With GGA-PBEsol, we obtain for SrBiSbSnO6 in R3 a formation energy of -1.70 eV per atom. With r²SCAN, we obtain for Cu2AgSbTe4 in I-42m a volume of 29.5 Å³ per atom. Calculations on AuSbO4 in C2/c with r2SCANh yield a calculated smallest direct gap of 3.334 eV. With GW (G0W0 from HSE06), we obtain for LiLa2CuO2S2 in P-4m2 a calculated band gap of 3.53 eV. With LDA, we obtain for YAl3N4 in I-42m a calculated smallest direct gap of 2.927 eV. Calculations on MgCdZnO3 in P3m1 (-0.5% biaxial strain in the (0001) plane) with HSE06 yield a calculated band gap of 1.85 eV. With LDA, we obtain for SrAlSi in I41md (remark: doubtful: it includes the strain energy of another functional's geometry) a formation energy of -0.42 eV per atom. Calculations on FeRbSe2 in I-4m2 with GGA-PBEsol (remark: not the ground state) yield a magnetic moment of 0.32 μB per atom.